DFT results

- hexafluorobutadiene adsorbed on amorphous Al2O3 with 7.2 OH per nm², coverage 0.90 per nm², intact: ωB97M-V//r2SCAN+rVV10 (remark: not checked against measurements; one small patch, and a learned potential made the glass; the surface is metastable, as it has a lower form) energy of adsorption, negative when adsorption is favorable -0.91 eV
- ceria (cerium dioxide), point defect Zn_i: DD-RSH-CAM (remark: a lower state may be missing; a further charge may be stable; this method missed its lab check) max. stable charge state q 2 e, minimum stable charge state 0.00 e